With DFT-PBEsol, we obtain for the band of the O-H stretch of OH bonded to Hf and Si (one mode per cell) at the reacting site after the step O-Hf(OMe)3* → O-HfH(OMe)2* + H2C=O (earlier: Hf(OMe)4 monomer binds at O-H and loses OMe as MeOH) on (101) surface of α-cristobalite SiO$_{2}$ with 4.9 Q³ silanols/nm² (cell area 1.6 nm²) (remark: another conformer than in r2SCAN+rVV10; the product may have lower forms) a mean length of the bonds involved in the stretch of 0.982 Å.
With HSE06 ΔSCF on r²SCAN geometries, we obtain for a defect pair of an O vacancy and a S-on-O substitution (V$_{\mathrm{O}}$–S$_{\mathrm{O}}$) in m-HfO$_{2}$ (charge -2, on the O site with 3 Hf at 2.04 to 2.14 Å, atom: Hf with 5 O at 2.08 to 2.24 Å and 1 S at 2.41 Å, 2.1 Å from the defect) (remark: such values missed their lab check, which had only other elements; the frozen core may make Hf's shifts 10 to 20% too large; less sure, as charge may have moved towards the hole) a Hf 4f binding energy shift with respect to the pristine bulk of -2.19 eV.
With DFT-HSE06, we obtain for a defect pair of a Ge-on-Zr substitution and a F-on-O substitution (Ge$_{\mathrm{Zr}}$–F$_{\mathrm{O}}$) in m-ZrO$_{2}$ (most favourable atomic arrangement for each defect charge) (remark: not checked against measurements) a shift of the defect formation energy on -1.5% hydrostatic volume change, q = +1, Fermi level pinned at the valence band maximum of -24 meV, a shift of the defect formation energy on +1.5% hydrostatic volume change, q = +1, Fermi level pinned at the valence band maximum of 0 meV, a change in defect formation energy at -2% biaxial strain in the (001) plane for charge state +1, with the Fermi level at the VBM of -424 meV, a change in defect formation energy at +2% biaxial strain in the (001) plane for charge state +1, with the Fermi level at the VBM of 180 meV, a strain-induced shift in formation energy for charge state q = +1 with E$_{F}$ at the valence band maximum, uniaxial stress along [100], ε = -1% of -47 meV and a strain-induced shift in formation energy for charge state q = +1 with E$_{F}$ at the valence band maximum, uniaxial stress along [100], ε = +1% of 45 meV.